Simulation summary

CuInSnSe<sub>4</sub> (copper indium tin selenide) [I-4] by r2SCAN+rVV10 => calculated band gap 0.6 eV; vs measured: CuInSnSe4 (tetragonal): band gap = 0.71 eV
As<sub>3</sub>In<sub>4</sub>P [Pmm2] by r²SCAN => calculated band gap 0.3 eV